1. isolated Ca⁰–In⁰ atom pair, lowest-lying state found, unrestricted orbitals: scalar-relativistic MP2 (remark: unlike r2SCAN's) net number of unpaired spins (0.5 Å apart) 1, net number of unpaired spins (1 Å apart) 1, net number of unpaired spins (1.1 Å apart) 1, net number of unpaired spins (1.2 Å apart) 1, net number of unpaired spins (1.4 Å apart) 3
2. Pbcn ZrO2 (110) slab in vacuum (2 cation layers), indices based on a 5.0 × 5.6 × 5.2 Å unit cell, bare surfaces, symmetry preserved: HSE06 on r²SCAN+rVV10 geometries (remark: this method missed its lab check; the Pbcn crystal isn't quite a minimum; keeps its phase only while its symmetry is held; the k-mesh can miss a band edge) ionisation energy (from the bulk band edge, mean of both faces) 7.40 eV
3. Al–amidinate cleavage in adsorbed [MeC(NMe)2]AlCl yielding surface-bound AlCl and MeC(NMe)2 fragments on Al/Rh-terminated RhAl(110), Me-amd: N,N'-dimethylacetamidinate: RPBE//rev-vdW-DF2 (remark: this method puts whole depositions too far uphill) reaction energy (each species adsorbed separately) 0.31 eV
4. gas-phase dissociation HfF2(NMe2)2 → HfF2(NMe2) + NMe2: PBE0-D3(BJ)//ωB97X-D3(BJ) (remark: not checked against measurements) bond dissociation energy at 0 K 3.87 eV
5. quartz (SiO2) in P3_221, #154, defect pair of an Al substitutional on Si and H in an interstitial position (Al_Si–H_i), charge -1, spin 1/2, about C1 symmetry, nucleus: H with 6 O at 2.24 to 2.48 Å, 1 Al at 2.44 Å and 1 Si at 2.53 Å, part of the defect and with the most spin: HSE (remark: this charge is never the stable one) isotropic ¹H hyperfine coupling a 1432 MHz, axial ¹H hyperfine coupling b (A∥ = a + 2b) 2.22 MHz, net spin on the atom (in its Voronoi cell) 0.829 electrons, net s spin on the atom (in its PAW sphere) 0.382 electrons, net p spin on the atom (in its PAW sphere) 0.001 electrons
6. arsenic-doped 2H-MoSe2 (P63/mmc) at a doping level of 5.0×10²⁰ atoms/cm³ (1.56% Se-site substitution), layered bulk, periodic dopants (q = 0), undoped r2SCAN+rVV10 cell, w/o SOC: TASK on r²SCAN+rVV10 geometries (remark: not checked against measurements; the sampled k-points may miss some valleys) Fermi level below the valence band edge (undoped host with as many holes in jellium) 0.253 eV
7. TiN (100), bare, reaction MoO2Cl2 → MoO2Cl2* (between the inhibitors) at a full inhibitor layer of acetylacetone (enol) (bound by Hacac → C5H7O2* + ½ H2; 3.4 per nm²), less one molecule per cell,, lateral cell area: 1.78 nm²: optB88-vdW//r²SCAN+rVV10 (remark: not checked against measurements; the adsorbed precursor is ionized, so this holds only at about one per cell; the top may be a constrained point on the way into the layer) activation barrier (from the adsorbed state) 0.16 eV
8. Mo((CH3)3CN)2(N(CH3)2)(NH) adsorbed on Mo/N-terminated β-Mo2N(001): rev-vdW-DF2 (remark: the program warned about an electronic state) shortest bond from adsorbate Mo to surface Mo 2.74 Å, shortest bond from adsorbate N to surface Mo 1.96 Å, C-C bond length within the adsorbate 1.54 Å, longest Mo-N bond length within the adsorbate 2.25 Å, longest C-N bond length within the adsorbate 1.47 Å
9. gas-phase DEA reaction AlHF + e⁻ → AlH⁻ + F: PBE0-D3(BJ)//ωB97X-D3(BJ) (remark: not checked against measurements) thermochemical threshold energy at 0 K 4.93 eV
10. fragmentation of gas-phase Si2H5Cl⁺ to SiH3⁺ and neutral SiH2Cl, parent molecule: chlorodisilane: ωB97M-V//ωB97X-D3(BJ) (remark: not checked against measurements) dissociation energy at 0 K 1.71 eV
11. amorphous In-Ga-Zn oxide (In:Ga:Zn = 2:2:1), Ga atom (bonded to 5 O; to 4 O without the defect; 2.38 Å from the defect) at interstitial H (charge -1; as a hydroxyl; nearest metals Ga at 2.4 Å, In at 2.6 Å, In at 2.7 Å, In at 3.2 Å and In at 3.2 Å): LAK on r²SCAN geometries (remark: such values missed their lab check; a learned potential made the glass; metals trap two of the electrons, and in HSE06 such forms are almost never as stable as charge +1; includes a lasting rearrangement of the glass; the sign means little, as η is near 1) quadrupole coupling C_Q of ⁷¹Ga -11.5 MHz
12. alpha-Al2O3 in R-3c, #167, In substitutional on Al (In_Al), charge +1, spin 1/2, about C1 symmetry, nucleus: In with 6 O at 1.99 to 2.37 Å, part of the defect, 2.37 Å from the atom with the most spin: r²SCAN on HSE06 geometries quadrupole coupling eQVzz/h of ¹¹⁵In 204 MHz, net spin on the atom (in its Voronoi cell) 0.005 electrons
13. otherwise hydrogen-covered Si0.75Ge0.25(001)-(2×1) surface, epitaxially strained to the Si lattice parameter (−1.0%), reaction Cl* + H* → HCl(g) (recombinative desorption) at the two atoms of one dimer (Si-Cl and Ge-H), 2.36 nm² slab cell: HSE06-D3(BJ)//r²SCAN+rVV10 (remark: r2SCAN+rVV10 missed its lab check on barriers; no saddle was found; one random arrangement of the alloy) activation barrier 2.62 eV
14. Al-doped, O-deficient tetragonal HfO2 (P42/nmc) with Al on 6.25% of cation sites and compensating vacancies on 1.56% of O sites, epitaxially strained to the (001) plane of the polar phase at +1% biaxial strain, in its own lowest-energy orientation, single Hf30Al2O63 SQS: GGA-PBEsol (remark: the same calculation in r2SCAN+rVV10 missed its lab check; the tetragonal cell is distorted, and is tetragonal only on average) energy relative to the polar Pca21 film 24.4 meV per formula unit
15. Ga_Sn in free-standing puckered monolayer SnS: rev-vdW-DF2 (remark: a lower bound, as the guest's own compounds aren't counted; not checked against measurements) formation energy when neutral (Sn-rich, with Ga from solid Ga) 0.64 eV, formation energy when neutral (S-rich, with Ga from solid Ga) -0.19 eV
16. CaF2-type NiSi2, Sn substitutional on Si (Sn_Si): GGA-PBEsol (remark: not checked against measurements) isotropic principal value of the elastic dipole (positive if it expands the crystal) 10.8 eV